DFT results

crystal  method  remark  result
ZrO₂ covered by largely disordered TlV, with 7 interfacial O atoms per nm²  r²SCAN  a learned potential made the glass  vacuum work function of the electrode cleaved from the insulator 4.485 eV
film of CuInTe₂(110) on AgGaTe₂(110)  HSE06  not checked against measurements  ΔE_v (CuInTe₂ relative to AgGaTe₂) 0.19 eV; ΔE_c (CuInTe₂ relative to AgGaTe₂) -0.04 eV